DFT results

beta-HgS (space group F-43m) by PET-OMAD-S (machine-learned potential) → polycrystalline shear modulus in the Voigt-Reuss-Hill approximation 13.85 GPa, Young's modulus (Voigt–Reuss–Hill average) 38.51 GPa, elastic tensor component C11 67.40 GPa, elastic tensor component C12 53.93 GPa, elastic tensor component C44 22.35 GPa, Poisson's ratio from the Hill-averaged bulk and shear moduli 0.390 [lab value: C11 = 81.3 GPa (β, 300 K), C12 = 62.2 GPa (β, 300 K), C44 = 26.4 GPa (β, 300 K)]
Al2CoCu (space group P4/mmm) by MACE-MPA-0 (machine-learned potential) → polycrystalline shear modulus in the Voigt-Reuss-Hill approximation 70.94 GPa, Young's modulus (Voigt–Reuss–Hill average) 184.9 GPa, elastic tensor component C11 219.6 GPa, elastic tensor component C12 124.4 GPa, elastic tensor component C13 131.0 GPa, elastic tensor component C33 199.1 GPa